First-principles data

Formula & Symmetry & System & Method & Remark & Result & measured \\
\hline
Hf₄Se₅Te₃ & Pm & - & N12-SX & - & theoretical VBM–CBM gap 0.3 eV & - \\
AuYBa₂O₆ & Fm3̄m & neutral vacancy on the Y sublattice, 40-atom supercell & r2SCAN meta-GGA & - & net magnetic moment of the simulation cell (spin only) 3 μ_B; maximum site-projected spin moment 0.363 μ_B & - \\
Zn₃Hg₂S₄Se & I4̄m2 & - & DFT (PBEsol) & - & orientationally averaged effective hole mass (harmonic average) 0.177 m₀; GH 24.33 GPa; aggregate Young's modulus Y (VRH) 65.22 GPa; elastic modulus C11 106.8 GPa; elastic modulus C12 37.25 GPa & - \\
PtSbTe & P213 & - & HSE06 hybrid DFT & doubtful: it includes the strain energy of another functional's geometry & ΔEf -0.5 eV atom⁻¹ & - \\
CdSbP & C2 & (100) facet, 6.6 Å thick & r2SCAN meta-GGA & - & ionization potential (IP) 4.6 eV & - \\
InBa₂O₃Br & P4/nmm & (100) facet, 10.6 Å thick & N12-SX & - & theoretical VBM–CBM gap 2.7 eV & - \\
TaNiO₄ & I4₁md & (110) facet, 7.0 Å thick & SOGGA & - & magnetic moment per atom 0.2 μB per atom & - \\
MoRuCoAl9 & P1 & - & DFT (PBEsol) & - & cell parameter a 4.854 Å; cell length b 4.854 Å; cell parameter along the c axis 8.912 Å & - \\
PbCO₂Cl & C2/m & (110) facet, 12.4 Å thick & BLYP & doubtful: it includes the strain energy of another functional's geometry & surface formation energy 0.1 J m-2 & - \\
AlYCO & R3̄m & neutral vacancy on the Al sublattice, 32-atom supercell & r2SCANh & - & theoretical HOMO-LUMO gap 0.000 eV & - \\
Ba5ZnIn2 & - & (010) film, about 7 Å thick (on the ordered crystal's own axes) & HSE06 hybrid DFT & - & theoretical VBM–CBM gap 0.0 eV & - \\
anatase HfO₂ & - & (110) facet, 5.6 Å thick & HSE06@PBE & - & electron affinity (EA) 2.4 eV & HfO2 (phase not stated): electron affinity = 2.5 eV \\